DFT results

Formula & Symmetry & System & Theory & Remark & Result \\
\hline
amorphous HfO$_{2}$ with 6.7 OH/nm² & - & band of the antisymmetric Hf-O stretch of O bonded to two Hf (one mode per cell) at the reacting site before the step O-HfCl3* + H2O → O-HfCl2(OH)* + HCl (earlier: HfCl4 binds at O-H and loses Cl as HCl), 1.2 nm² cell & r²SCAN+rVV10 & not checked against measurements; one small patch, and a learned potential made the glass & IR band intensity per simulation cell (electric field along the surface normal) 32 km/mol \\
the gas-phase protolysis BCl2F + HF → BClF2 + HCl & - & - & ωB97X-D3(BJ) & - & d(B–F) of the new bond in the first product 1.32 Å; BO_Mayer(B–F) of the new bond in product 1 1.26; first product's Hirshfeld charge on boron 0.34 e; r_H–Cl (new bond in product 2) 1.28 Å; Mayer bond index for the H-Cl bond formed in the second product 0.99 \\
Er-substituted polar orthorhombic ZrO$_{2}$ with Er on 6.25% of cation sites and 1.56% of the O sites vacant to compensate it & - & (001) film at +2% biaxial strain, one quasi-random Zr30Er2O63 cell, lowest unconstrained path found for polarization reversal in 32 formula units & r2SCAN & not checked against measurements; the path passes a structure below both polar states; its saddle is one of uniform reversal & polarization reversal barrier 7.3 meV per formula unit \\
hexagonal La2O3 & P-3m1 & Ge on La's site next to N on O's site, charge +2, on the O site with 4 La at 2.37 to 2.45 Å, atom: N with 1 O at 1.52 Å, 1 Ge at 1.86 Å and 2 La at 2.59 to 2.60 Å, part of the defect & PBEsol ΔSCF on r²SCAN geometries & such values missed their lab check & ΔE$_{B}$(N 1s) relative to N_O (q = -1) 3.65 eV \\
reaction of HfHI$_{3}$ with H$_{2}$ to form HfH$_{2}$I$_{2}$ and HI in the gas phase & - & - & ωB97M-V//ωB97X-D3(BJ) & this method missed its lab check on transition metals' reaction enthalpies & H(products) − H(reactants) at 298 K 179.0 kJ mol⁻¹; ΔG$_{rxn}$ (100 °C, 1 bar) 164.4 kJ mol⁻¹; ΔG$_{rxn}$ (200 °C, 1 bar) 160.0 kJ mol⁻¹; ΔG$_{rxn}$ (300 °C, 1 bar) 155.6 kJ mol⁻¹; ΔG$_{rxn}$ (400 °C, 1 bar) 151.2 kJ mol⁻¹ \\
4H-SiC & - & pair made of Mg at the Si position and the C self-interstitial ($\mathrm{Mg_{Si}}$–$\mathrm{C_{i}}$), 4H polytype, charge +1, Cs symmetry, local vibrational mode: the 5th highest of 8, mostly of atoms other than the defect's C and Mg, in a phonon gap & r2SCAN & - & E$_{kin}$(atom)/E$_{kin}$(mode) for C at 1.68 Å from the defect's C (higher ratio of 2 such atoms) 0.27; fraction of the mode's kinetic energy on a C atom 1.68 Å from the defect C (smaller fraction of 2 such atoms) 0.24; fraction of the mode's kinetic energy on one C atom 1.52 Å from the defect C atom 0.17; mode KE fraction on one C (2.11 Å from defect Mg) 0.07; proportion of the vibrational mode's kinetic energy localised on the carbon of the defect 0.02 \\
amorphous Ta$_{2}$O$_{5}$ with 4.7 OH groups/nm² & - & surface O atom (bonded to 2 Ta, and to Al of the adsorbate; 2.5 Å below the adsorbate-free surface's top heavy atom) beside the adsorbed product of the step O-H* + O-AlMe2* → (O)2AlMe* + CH4 (earlier: AlMe3 monomer binds at O-H and loses Me as CH4), coverage 0.79 per nm² & r²SCAN ΔSCF on r²SCAN+rVV10 geometries & its lab check passed, but had no case like this; one small patch, and a learned potential made the glass; the surface is metastable, as it has a lower form; the product may have lower forms & O 1s binding energy (referenced to the vacuum level of the adsorbate-free surface, calibrated to one measured line) 536.03 eV; O 1s core-level shift with respect to the substrate line 0.80 eV; O 1s core-level shift excluding final-state screening, relative to the same line of the substrate 0.50 eV; final-state contribution to the O 1s core-level shift relative to the substrate peak 0.30 eV \\
Si(110) with adsorbed H covering the rest of the surface & - & band of the antisymmetric Ge-H stretch of GeH3 bonded to Ge (one mode per cell) at the reacting site after the step Ge2H6(g) → GeH3* + GeH3* (at two bonded surface atoms (bare Si and bare Ge)), 1.3 nm² cell & rev-vdW-DF2 & not checked against measurements; the product may have lower forms & IR band intensity per simulation cell (electric field along the surface normal) 0.1 km/mol \\
tetragonal α-cristobalite SiO$_{2}$(101) with 4.9 singly hydroxylated Si per nm² & - & one impact of a neutral 50 eV Ar atom, incident along the normal, aimed at a point 0.1 Å from the highest Si atom, on a line that passes 0.87 Å from O at the top and 1.68 Å from H 0.1 Å above the top, slab at 0 K, depths below the host's highest atom, negative above it & r²SCAN molecular dynamics & one trajectory, not a mean & ΔE$_{pot}$ at 0.8 fs 0.00 eV; ΔE$_{pot}$ at 5 fs 0.16 eV; ΔE$_{pot}$ at 9.2 fs 1.65 eV; ΔE$_{pot}$ at 13.4 fs 8.12 eV; ΔE$_{pot}$ at 19 fs 10.02 eV; ΔE$_{pot}$ at 25.6 fs 13.59 eV \\
single H atom interacting with a perfect free-standing monolayer of 1H-WS$_{2}$ & - & at the transition state for passing through & r²SCAN+rVV10 & bonds of the sheet break open & sheet deformation energy 1.09 eV; total magnetic moment 1 μ_B \\
the reaction Si2H6* → SiH3SiH2* + H* on Si-terminated NiSi2(111) precovered with 15.6 Si per nm² & - & 1.15 nm² cell & RPBE//rev-vdW-DF2 & - & transition-state energy referenced to the vapour-phase reactant 1.10 eV \\
amorphous SiOCN with 11% H (modelled as Si40O40N18C10H14) & - & reaction Si-C + HCl → Si-Cl + H-C of one molecule with one Si-C bond, at one 2.02 Å bond picked as typical, with the attacked Si bonded to 2 O and 2 C, and the leaving C to 4 Si at angles of 100°, 110° and 122° to the bond & r²SCAN+rVV10 & this method missed its lab check on reaction energies; the glass is a bond-switching model; other bonds change too & product-state energy with the free molecule plus empty glass as the zero of energy (negative = more stable) -0.96 eV \\
AlN & - & N self-interstitial ($\mathrm{N_{i}}$), net spin 2 μB at charge +1 and 1 μB at charge 0 & DD-r²SCAN & - & (1+/0) CTL above the VBM 2.77 eV; (1+/0) CTL below the CBM 3.88 eV \\
trigonal W$_{2}$C & P-31m, No. 162 & vacancy-mediated Sn diffusion, on W's site, paired with a vacancy of W & PBEsol on r²SCAN geometries & the same calculation in r2SCAN missed its lab check & activation energy of diffusion at a fixed vacancy concentration 2.43 eV \\
diamond (C) & - & Ge–vacancy pair ($\mathrm{Ge_{C}}$–$\mathrm{Va_{C}}$), charge +1, spin 1/2, about C2h symmetry & HSE06 & - & total net spin on carbon atoms 1.01 electrons; total net spin on germanium atoms -0.01 electrons \\
structurally rearranged model of a-Si$_{3}$N$_{4}$ with F and NH species & - & one impact of a neutral 25 eV Cl atom, incident along the normal, on a line that passes 1.77 Å from H 0.7 Å above the top and 1.30 Å from N at the top, slab at 0 K, at the moment of the greatest force on the projectile & r2SCAN & not checked against measurements; one trajectory, not a mean; a learned potential made the glass & P.E. w.r.t. the resting slab and a non-interacting projectile 10.38 eV \\
initially clean Co(0001) after adsorption of 1.6 Cl atoms per nm² & - & reaction 1/2 Cl2(g) → Cl(surface), 0.63 nm² cell & RPBE//r²SCAN+rVV10 & r2SCAN+rVV10 missed its lab check & cumulative average reaction energy up to this coverage, starting from zero -1.90 eV \\
the reaction Ru(CH2CHCHCH2)(PhEt)* → Ru(cyclo[C(CHCH3)CHCHCHCHCH])(CH2CHCHCH2)* + H* on Ru(0001) precovered with 5.0 O per nm² & - & 1.59 nm² cell, PhEt: ethylbenzene & r²SCAN+rVV10//rev-vdW-DF2 & the same calculation in rev-vdW-DF2 missed its lab check on clean surfaces' barriers & transition-state energy referenced to the vapour-phase reactant -2.70 eV; change in apparent activation energy relative to the clean surface, both measured from the gas phase 0.75 eV \\
Ge(111) with every top Ge atom bearing a single F & - & etch step (*Ge)2GeF2 + Cl2(g) → (*Ge)GeClF2 + *GeCl (Cl2 breaking the Ge-Ge back bond; once the site has reacted with 1 F2), 1.25 nm² cell & rev-vdW-DF2//r²SCAN+rVV10 & r2SCAN+rVV10 missed its lab check on barriers; a lower path may exist; an adsorbed atom starts beneath the surface; other bonds change too & reverse barrier 1.81 eV \\
HCOOH* → CHOH* + O* on Ir(111) with 2.5 Me-amd per nm² & - & 1.61 nm² cell, Me-amd: N,N'-dimethylacetamidinate & r²SCAN+rVV10//rev-vdW-DF2 & the same calculation in rev-vdW-DF2 missed its lab check on clean surfaces' barriers; any barrier to entering the layer is left out & transition-state energy referenced to the vapour-phase reactant -0.08 eV \\
V_O + H near the interface of a-ZrO$_{2}$ on a-SiO$_{2}$ & - & 0.3 Å into the amorphous ZrO2 from interface 1 & HISS & one site in one model; a lower structure may be missing; the passivant doesn't stay bonded at the defect; includes a wider rearrangement of the stack; not checked against measurements & passivation reaction energy at the midgap Fermi level of amorphous ZrO$_{2}$, chemical potential set by H$_{2}$ molecules (negative if exothermic) -0.82 eV \\
reaction MoCp2Cl2* + O* → Mo(cyclo[CCHCHCHCH])CpCl2* + OH* on Mo(110) & - & - & harmonic transition-state theory on optB88-vdW//rev-vdW-DF2 & the same calculation in rev-vdW-DF2 missed its lab check on barriers; an adsorbate's ring lies on the surface, and has nearly left its metal; the path may rise further; the barrier may be far too high, as the path may not begin at the reactant's lowest pose; only an estimate, as no saddle converged; further bonds break past the saddle & log10 of the backward rate constant in site⁻¹ s⁻¹ at 300 °C and unit coverages -16.6 \\
unmodified aluminum (111) & - & ordered monolayer of the alcohol C18H38O (R-OH → RO* + ½ H2, R = octadecyl) & optB88-vdW on rev-vdW-DF2 geometries & this kind of calculation missed its lab check & packing density with the lowest energy per molecule among 3.63, 4.15 and 4.84 4.15 molecules/nm² \\
tetragonal TiTaN$_{2}$ & I4$_{1}$/amd, No. 141 & Sn interstitial ($\mathrm{Sn_{i}}$), an ordered alloy & RPBE on r²SCAN geometries & not checked against measurements; it pushes an atom of N off its site & Sn defect formation energy (reference: elemental bulk Sn) 12.38 eV \\
MoCl$_{4}$ + HBr → MoBrCl$_{3}$ + HCl TS (protolysis, gas phase) & - & triplet path & ωB97X-D3(BJ) & - & bond-breaking Mo···Cl distance 2.51 Å; Mayer bond index of the breaking Mo···Cl bond 0.54; bond-breaking H···Br distance 2.18 Å; Mayer bond index of the breaking H···Br bond 0.14; forming Mo–Br bond length 2.54 Å; Mayer bond order of the forming Mo-Br bond 0.84 \\
amorphous multicomponent oxide with In, Ga and Zn cations in a mole ratio of 2:3:1 & - & Zn atom (neighbours O at 1.93, 1.95 and 2.18 Å; H at 1.60 Å; nearest metal Zn at 2.82 Å; 1.6 Å from the defect) at interstitial H (charge -1; as H on metal; nearest metals Zn at 1.6 Å, Zn at 1.8 Å, In at 2.6 Å, Ga at 3.1 Å and Ga at 3.4 Å) & r²SCAN ΔSCF & not checked against measurements; a learned potential made the glass; usually not the lowest form at this charge; includes a lasting rearrangement of the glass; without the cell's charged background, about 0.2 eV higher per unit of positive charge & Zn 2p core-level binding energy shift relative to the Zn average in the defect-free film 0.70 eV \\
SiO$_{2}$ on (001)-oriented Si (structure model 3) & - & Si dangling bond (backed by three Si, a centre of the Pb family) near the interface, 0.9 Å into the Si from interface 1, total charge 0, reaction: Si-H + NH3 → Si-NH2 + H2 & r2SCAN & one path at one site in one model; not checked against measurements & forward reaction barrier 1.34 eV; reverse barrier 1.15 eV; energy difference between final and initial states, E$_{f}$ − E$_{i}$ 0.19 eV \\
hexagonal WC & P-6m2, No. 187 & S diffusing interstitially, at rest S takes a site of C and pushes that atom out, in the fastest direction, within the (001) plane, under 1 bar each of H2S and H2, as if the solution stayed dilute and no compound formed & PBEsol + harmonic transition-state theory on rescaled r²SCAN geometries and vibrations & not checked against measurements; the small cell strains the saddle, raising its energy; a lower path may have been missed & log10 permeability in atoms/(m·s) at 100 °C -112.2; log10 permeability in atoms/(m·s) at 400 °C -53.4; log10 permeability in atoms/(m·s) at 800 °C -26.0 \\
surface dissociation of Al(C$_{2}$H$_{5}$)$_{2}$(acac)* into Al(C$_{2}$H$_{5}$)$_{2}$* and acac* on Al-terminated NiAl(100) & - & acac: acetylacetonate & optB88-vdW//rev-vdW-DF2 & the same calculation in rev-vdW-DF2 missed its lab check; only an estimate, as no saddle converged & activation energy from the adsorbed reactant 1.08 eV; transition-state energy referenced to the vapour-phase reactant -2.29 eV \\
Sc-substituted polar orthorhombic HfO$_{2}$ with Sc on 6.25% of cation sites and 1.56% of the O sites vacant to compensate it & - & (001) film at 0% biaxial strain, one quasi-random Hf30Sc2O63 cell, uniform polarization reversal through the tetragonal structure & r2SCAN & the same calculation in r2SCAN+rVV10 missed its lab check; real films switch at far lower fields & ideal coercive field from the steepest point of the switching energy profile, forward 15.6 MV/cm; E$_{c}$,int from the path's maximum slope, backward direction 14.8 MV/cm \\
interstitial F atom beneath the TaSi$_{2}$(10-12) surface with Si termination & - & the most weakly bound atom of an adsorbed layer of 9.8 F atoms/nm² (10 per cell), with the others left on the surface, most stable site up to 2.15 Å deep & RPBE on rescaled rev-vdW-DF2 geometries & the same calculation in rev-vdW-DF2 missed its lab check on pure metals; the layer reconstructs the surface, and other reconstructions may be lower; metastable, as a structure with a displaced host atom lies over 1 eV lower; reference state: metastable, as a structure with a displaced host atom lies lower & relative energy (on-surface fluorine taken as zero) 3.09 eV \\
NbAs & I41md & free-standing 2.95 nm thick (001) film, 20 atomic layers, unlike faces with the top one Nb-terminated, with 8.3 N atoms/nm² adsorbed in an ordered layer on the top face, 300 K, current along the less conductive in-plane <100> axis & r2SCAN & not checked against measurements & Sharvin conductance per unit width 7.12 G₀/nm; area-normalized ballistic conductance 0.187 ×10¹⁵ S/m²; ratio of ballistic conductance per cross-sectional area to that of the bulk 3.71; conductivity relative to bulk at the same constant relaxation time 2.95 \\